Computed values

orthorhombic titanium disilicide (TiSi2) [Cmcm, no. 63], vacancy-mediated migration of iridium, on the Ti site, paired with a V_Ti, axes a < c < b by PBEsol on r2SCAN geometries (remark: not checked against measurements; activation energies built on it missed their lab check) -> migration energy along [100] 4.25 eV, upper bound on the migration barrier within the (010) plane 4.76 eV, upper bound on the barrier to 3D long-range migration, Em 6.43 eV, highest saddle-point energy for solute jumps, relative to the most stable solute–vacancy pair 4.27 eV
cubic RuTi [Pm-3m, no. 221], vacancy-mediated migration of magnesium, on the Ti sublattice, in a pair with one Ti vacancy by optB86b-vdW on r2SCAN geometries (remark: not checked against measurements; an upper bound; activation energies built on it missed their lab check) -> activation energy for migration in three dimensions 2.57 eV, highest saddle-point energy for solute jumps, relative to the most stable solute–vacancy pair 2.06 eV
trigonal Ni2Al3 [P-3m1, no. 164], vacancy-mediated migration of vanadium, on the Ni sublattice, in a pair with one Ni vacancy by DFT-r2SCAN (remark: not checked against measurements; an upper bound; activation energies built on it missed their lab check) -> activation energy for migration within the (001) plane 2.64 eV, upper bound on the barrier to 3D long-range migration, Em 3.40 eV, highest saddle-point energy for solute jumps, relative to the most stable solute–vacancy pair 1.89 eV
cubic gold (Au) [Fm-3m, no. 225], vacancy-mediated migration of iron, on the Au sublattice, in a pair with one Au vacancy by optB86b-vdW on r2SCAN geometries (remark: not checked against measurements) -> activation energy for migration in three dimensions 0.84 eV, highest saddle-point energy for solute jumps, relative to the most stable solute–vacancy pair 0.84 eV, vacancy–solute binding energy, positive for attraction 0.02 eV